Within DFT-PBEsol, Cd4Zn2Se2Te3S in P1, No. 1 ((100)-plane biaxial strain: +2%) is found to have an energy relative to the unstrained cell of 6.204 meV/atom and a mean in-plane stress, positive in tension of 1.727 GPa.
InSbSnS in R3m was studied in PET-OMat-S (machine-learned potential), where its bulk modulus equals 26 GPa.
GaB2P3 in P3m1, No. 156 was studied in PET-OMAD-S (machine-learned potential) (remark: doubtful: the cell isn't fully relaxed), where its energy of formation equals -0.22 eV/atom.
Within LAK, ScHf5 in P-62m, No. 189 is found to have a volume of 23.6 Å³/atom.
Within DFT (LDA), InAl6Sb3As4 in C2/m, No. 12 (pressure: 4 GPa) is found to have a density of states within about 0.4 eV of the Fermi level of 0.348 states/eV per atom.
Within DFT (r2SCAN), Zr2PdBi3 in P-4m2, No. 115 (lattice fixed to that of Zr2PdSb3) is found to have a mean distance to the nearest neighbour of 2.918 Å and a mean distance from the Bi site to its first shell of neighbours of 2.958 Å.
ZrNbVN3 in P-3m1, No. 164 was studied in MS-PBEl, where its energy of formation equals -1.13 eV/atom.
LiScIrSb in F-43m was studied in WC, where its hole mass (harmonic mean over directions) equals 0.333 m_e.